Calculated properties

At the r2SCAN+rVV10 level, Rh (001) bonded to FeSi-type CoSi (001) (remark: this method failed its lab check) shows a work of separation of 4.60 J/m², a work of adhesion (at most twice the metal's surface energy) of 4.60 J/m² and a contact angle of 60 degrees.
At the r2SCAN+rVV10 level, AgMg (110) bonded to molybdenum disilicide-type WSi2 (110) shows a work of separation of 2.25 J/m², a work of adhesion (at most twice the metal's surface energy) of 2.18 J/m², a contact angle of 0 degrees and a spacing of 2.34 Å.
At the r2SCAN+rVV10 level, I4/mmm MoSi2(101) on R-3m Sb2Te3(0001) (remark: this method failed a lab check: work of separation) shows a work of separation of 0.81 J/m².
According to r2SCAN+rVV10, Co(0001) on Al-ended Ti2AlC(0001) (211 MAX structure) (remark: this method failed its lab check) has a work of separation of 3.73 J/m², a work of adhesion (at most twice the metal's surface energy) of 3.73 J/m² and a contact angle of 62 degrees.
At the r2SCAN+rVV10 level, Fm-3m ZrC(100) on P4/nmm LaOF(001) (remark: this method failed a lab check: work of separation) shows a work of separation of 0.98 J/m².
According to r2SCAN+rVV10, I4/mmm TaNi2(112) on P-4m2 HgCdTe2(001) [zincblende (100)] (remark: this method failed a lab check: work of separation) has a work of separation of 1.98 J/m².
At the r2SCAN+rVV10 level, a film of ThTe (110) on zinc-blende BN (110) (remark: this method failed a lab check: work of separation) shows a work of separation of 1.32 J/m².
According to r2SCAN+rVV10, a film of SrHg (110) on HfMo2 (110) has a work of separation of 2.51 J/m², a shortest distance across of 2.86 Å and a contact potential of -1.13 eV.
According to r2SCAN+rVV10, a film of WO3 (001) on SnO (001) has a work of separation of 0.55 J/m², a shortest distance across of 2.98 Å and an interface dipole of 2.24 eV.
At the r2SCAN+rVV10 level, F-43m GaP(100) on I4/mcm TlSe(110) shows a work of separation of 0.47 J/m², a shortest distance across of 2.43 Å and an interface dipole of 0.81 eV.
According to r2SCAN+rVV10, Pnma Pt2Ge3(001) on R-3m As(0001) has a work of separation of 0.83 J/m², a shortest distance across of 2.46 Å and a contact potential of 0.30 eV.
According to r2SCAN+rVV10, a film of Ti (10-10) on PdS (001) (remark: this method failed a lab check: work of separation) has a work of separation of 4.57 J/m².
According to r2SCAN+rVV10, a film of Ra (100) on TaC (100) has a work of separation of 0.94 J/m², a shortest distance across of 3.06 Å and a contact potential of -1.31 eV.
At the r2SCAN+rVV10 level, Pm-3m ScPd3(100) on Fm-3m LaSe(100) shows a work of separation of 2.38 J/m², a shortest distance across of 2.52 Å and a contact potential of 2.46 eV.
According to r2SCAN+rVV10, a film of Nb2Se (001) on Al (100) has a work of separation of 1.41 J/m², a shortest distance across of 2.78 Å and a contact potential of -0.75 eV.
At the r2SCAN+rVV10 level, a film of Cu3Al (100) on CaTi2O4 (001) shows a work of separation of 1.80 J/m², a shortest distance across of 2.84 Å and a contact potential of 2.26 eV.
According to r2SCAN+rVV10, Pm-3m SmRh(111) on Pnma BaCu2Se2(001) (remark: this method failed a lab check: work of separation) has a work of separation of 2.77 J/m².
According to r2SCAN+rVV10, Cd (0001) bonded to HfO2 (101) (tetragonal zirconia type) (remark: this method failed a lab check: a work of adhesion's change between two substrates) has a work of separation of 0.49 J/m² and a work of adhesion (at most twice the metal's surface energy) of 0.49 J/m².
At the r2SCAN+rVV10 level, a film of Ti5Te4 (100) on MgTe2O5 (001) (remark: this method failed a lab check: work of separation) shows a work of separation of 0.37 J/m².
At the r2SCAN+rVV10 level, R-3m NaN3(01-12) on Pbcm PbO(100) shows a work of separation of 0.26 J/m², a shortest distance across of 3.34 Å and an interface dipole of -0.37 eV.
According to r2SCAN+rVV10, a film of Bi2Te3 (0001) on ZnGeN2 (010) has a work of separation of 0.42 J/m², a shortest distance across of 2.83 Å and an interface dipole of -0.71 eV.
According to r2SCAN+rVV10, a film of GaBO3 (10-14) on BAs (110) has a work of separation of 1.83 J/m², a shortest distance across of 1.43 Å and an interface dipole of -0.22 eV.
At the r2SCAN+rVV10 level, a film of ZnSiO3 (100) on MgB9N (0001) shows a work of separation of 1.47 J/m², a shortest distance across of 1.43 Å and an interface dipole of -0.29 eV.
At the r2SCAN+rVV10 level, a film of NbSe2 (0001) on CdZnTe2 (112) [zincblende (110)] (remark: this method failed a lab check: work of separation) shows a work of separation of 0.23 J/m².
According to r2SCAN+rVV10, Cu (111) bonded to molybdenum disilicide-type MoSi2 (001) has a work of separation of 3.58 J/m², a work of adhesion (at most twice the metal's surface energy) of 3.58 J/m², a contact angle of 22 degrees and a spacing of 1.75 Å.
At the r2SCAN+rVV10 level, a film of La3TaO7 (001) on PrAlO3 (10-14) shows a work of separation of 1.80 J/m², a shortest distance across of 1.86 Å and an interface dipole of -0.02 eV.
At the r2SCAN+rVV10 level, Fm-3m RbH(100) on Amm2 La4O4Se3(100) shows a work of separation of 0.40 J/m², a shortest distance across of 2.46 Å and an interface dipole of -0.78 eV.
According to r2SCAN+rVV10, Cu (111) bonded to ZrO2 (101) (tetragonal zirconia type) (remark: this method failed a lab check: a work of adhesion's change between two substrates) has a work of separation of 0.93 J/m², a work of adhesion (at most twice the metal's surface energy) of 0.93 J/m² and a contact angle of 120 degrees. Experimentally, Cu on ZrO2 has a work of adhesion of 0.65 J/m² (liquid metal).
According to r2SCAN+rVV10, F-43m SiC(110) on P2/c InTaO4(110) has a work of separation of 2.50 J/m², a shortest distance across of 1.67 Å and an interface dipole of 0.98 eV.
At the r2SCAN+rVV10 level, a film of SrCaGe (100) on AlSb (110) shows a work of separation of 0.99 J/m², a shortest distance across of 2.35 Å and an interface dipole of -2.32 eV.
At the r2SCAN+rVV10 level, a film of BeSe (111)A on Cu2CdSiS4 (010) shows a work of separation of 0.62 J/m², a shortest distance across of 2.17 Å and an interface dipole of 0.18 eV.
At the r2SCAN+rVV10 level, a film of CoSi2 (111) on NaNO3 (0001) (remark: this method failed a lab check: work of separation) shows a work of separation of 1.01 J/m².